Computed values

Q: What does HISS give for a near-interface V_S–H defect in an a-SiO2/ML MoS2 stack (1.5 Å from interface 1, on the MoS2 monolayer side) (remark: one site in one model; not checked against measurements)?
A: The ΔE_rxn for passivation against H2 molecules at a mid-gap E_F of monolayer MoS2 (negative exothermic) is -0.61 eV.

Q: What does r2SCAN+rVV10 give for a bilayer of GaSe-type GaInSe2 (Se-Ga-In-Se from the bottom) on GaSe-type GaInSe2 (Se-In-Ga-Se from the bottom) in AbbA AbbA stacking (site letters run upward through the stack, cations lowercase and anions uppercase) (remark: not checked against measurements)?
A: The relative energy with respect to AbbA BccB stacking is 78.93 meV per unit cell and the van der Waals gap (distance between facing atomic planes) is 3.972 Å.